[LDA] WTiC₂ [R3̄m]: N(E) within ~0.2 eV of EF = 0.304 states/eV per atom, mean carrier speed at the Fermi energy = 6.141 10⁵ m/s
[TPSS] YNiSb [P6₃/mmc], constrained to the YNiAs lattice: N(E) within ~0.2 eV of EF = 0.447 states/eV per atom, highest spin magnetic moment among all atomic sites = 0.000 Bohr magnetons
[r²SCAN] LaTiZnGe₂ [I4̄m2]: N(E) within ~0.2 eV of EF = 0.400 states/eV per atom, electron spin polarization in an energy window around EF = 40.33 %, highest spin magnetic moment among all atomic sites = 0.454 Bohr magnetons, polarization-averaged intraband plasma energy = 2.249 eV, ab-plane unscreened plasma frequency = 2.241 eV, Drude ħω_p (c-axis component) = 2.266 eV
[PET-OMAD-S (machine-learned potential)] YInSc₂Al₂N₆ [Cm], strained +4.5% in shear between [001] and [010]: strain-induced change in total energy = 10.39 meV atom⁻¹, shear stress σs = 6.752 GPa
[r²SCAN] In₅N₂As₂Sb [R3m]: mean atomic volume = 24.0 Å³/atom
[r2SCAN+SOC] alpha-YAl₃: mean atomic volume = 19.6 Å³/atom
[rSCAN] TiV₂Cu [F4̄3m]: N(E) within ~0.2 eV of EF = 1.081 states/eV per atom, mean carrier speed at the Fermi energy = 2.368 10⁵ m/s
[MACE-MPA-0 (machine-learned potential)] ordered Mg₀.₄Hg₀.₆S₀.₈Te₀.₂ [R3m]: elastic tensor component C44 = 12.43 GPa, ν (Hill average) = 0.342, polycrystalline longitudinal sound velocity = 3.434 km s⁻¹, transverse wave speed cT in a polycrystalline solid = 1.683 km s⁻¹, elastic-constant Debye temperature TD = 185.6 K
[DD-r2SCANH] HfZr₂S₆ [C2/m]: calculated electronic band gap = 1.90 eV
[HSE06] Pb4Cd2S3Se3 [C2/m]: formation energy per atom = -0.58 eV per atom
[HSEsol] ScTiZr₆Cu₄ [I4mm], under biaxial strain of +2.4% in the (001) plane: calculated electronic band gap = 0.00 eV
[PET-OMat-S (machine-learned potential)] In3P2Sb [I-4m2]: formation energy per atom = -0.15 eV per atom